crystal	symmetry	case	functional	remark	result
RuSi	Pm-3m	Cu on Ru's site	r2SCAN	not checked against measurements	formation energy above that of the most favorable Cu site, at the Ru-rich extreme where the formation energy of a native defect falls to zero 1.02 eV; formation energy above that of the most favorable Cu site, at the Si-rich extreme where the formation energy of a native defect falls to zero 0.00 eV; formation energy relative to the most stable Cu site, at the midpoint of the chemical potential range 0.28 eV
ZrSi2	Cmcm	Cu on Si's site, the 4c Si site whose nearest neighbor is Si at 2.60 Å	PBEsol	not checked against measurements	formation energy above that of the most favorable Cu site, at the Zr-rich extreme where the formation energy of a native defect falls to zero 0.00 eV; formation energy above that of the most favorable Cu site, at the Si-rich extreme where the formation energy of a native defect falls to zero 0.80 eV; formation energy relative to the most stable Cu site, at the midpoint of the chemical potential range 0.00 eV
Ni2Si	Pnma, No. 62	copper substituting for nickel (Cu_{Ni}), Ni 4c site with nearest-neighbor Si at 2.32 Å	r2SCAN	not checked against measurements	formation energy above that of the most favorable Cu site, at the Ni-rich extreme where the formation energy of a native defect falls to zero 1.01 eV; formation energy above that of the most favorable Cu site, at the Si-rich extreme where the formation energy of a native defect falls to zero 0.00 eV; formation energy relative to the most stable Cu site, at the midpoint of the chemical potential range 0.00 eV
TiAl3	I4/mmm, No. 139	copper substituting for aluminum (Cu_{Al}), Al 2b site, D0_22 structure	PBEsol	not checked against measurements	formation energy above that of the most favorable Cu site, at the Al-rich extreme where the formation energy of a native defect falls to zero 1.35 eV; formation energy above that of the most favorable Cu site, at the Ti-rich extreme where the formation energy of a native defect falls to zero 0.39 eV; formation energy relative to the most stable Cu site, at the midpoint of the chemical potential range 0.39 eV
Mo3Si	Pm-3n, No. 223	copper substituting for molybdenum (Cu_{Mo})	RPBE	not checked against measurements	formation energy above that of the most favorable Cu site, at the Mo-rich extreme where the formation energy of a native defect falls to zero 2.63 eV; formation energy above that of the most favorable Cu site, at the Si-rich extreme where the formation energy of a native defect falls to zero 0.00 eV; formation energy relative to the most stable Cu site, at the midpoint of the chemical potential range 0.89 eV
NbAl3	I4/mmm, No. 139	copper substituting for aluminum (Cu_{Al}), Al 2b site, D0_22 structure	PBEsol	not checked against measurements	formation energy above that of the most favorable Cu site, at the Al-rich extreme where the formation energy of a native defect falls to zero 1.36 eV; formation energy above that of the most favorable Cu site, at the Nb-rich extreme where the formation energy of a native defect falls to zero 0.24 eV; formation energy relative to the most stable Cu site, at the midpoint of the chemical potential range 0.24 eV